Simulation summary

Ru(CH3)Cp(CO)2 adsorbed on Ru(0001) precovered with 6.3 CH3 per nm², 1.59 nm² cell by rev-vdW-DF2 (remark: the layer rearranges into a higher form than its reference, and a lower one may exist; the search may have missed a lower arrangement of the layer) → shortest bond between an Ru atom of the adsorbate and an Ru atom of the surface 2.84 Å, smallest bond length between C of the adsorbate and Ru of the surface 2.09 Å, smallest bond length between O of the adsorbate and Ru of the surface 2.13 Å, longest intra-adsorbate Ru-C bond length 2.35 Å, longest C-C bond length in the adsorbate 1.45 Å, d_C–O of the adsorbed species 1.26 Å